Computed values

Ga5PAs4 (I-4m2, No. 119)
functional: HSE06 hybrid DFT
softest optical mode frequency at q = 0 (negative if unstable): 65.25 cm-1

Ac2SrS2H4 (I4/mmm, No. 139)
functional: HSE06 hybrid DFT
softest optical mode frequency at q = 0 (negative if unstable): 58.54 cm-1

stannite Cu2ZnGeS4 (I-42m), +0.8% uniaxial strain along [001]
functional: r2SCAN meta-GGA
softest optical mode frequency at q = 0 (negative if unstable): 82.89 cm-1

roquesite (InCuS2), +1% (001) biaxial strain
functional: GGA-PBEsol
softest optical mode frequency at q = 0 (negative if unstable): 72.49 cm-1